Computed values

At the PBEsol+D3(BJ) level, CsRb3Li2In2Cl12 [R3m] (remark: doubtful: it includes the strain energy of another functional's geometry) shows an energy of mixing from Cs2LiInCl6 and Rb2LiInCl6 in the R-3m structure of 0.739 meV/atom.